First-principles data

Task: estimate the rev-vdW-DF2 result for the reaction between adsorbed H₂O and one oxygen adatom forming 2 surface-bound OH species on the (111) face of molybdenum (remark: this method missed its lab check; a lower minimum lies just before the saddle; the top lies below the separated reactants or products).
Answer: activation energy relative to the separately adsorbed reactants -0.23 eV

Q: What does r2SCAN+rVV10//rev-vdW-DF2 give for the surface step CH₃NC(CH₃)NCH* + O* → CH₃NC(CH₃)NC* + OH* on the (10-15) face of ruthenium (remark: the same calculation in rev-vdW-DF2 missed its lab check)?
A: The activation energy relative to the separately adsorbed reactants is 1.40 eV.

Q: What does optB88-vdW//rev-vdW-DF2 give for the reaction cyclo[C(CHCH)CHCHCHCH]* + O* → cyclo[C(CHCH)CCHCHCH]* + OH* on Rh(211) (remark: the same calculation in rev-vdW-DF2 missed its lab check)?
A: The activation energy relative to the separately adsorbed reactants is 1.06 eV.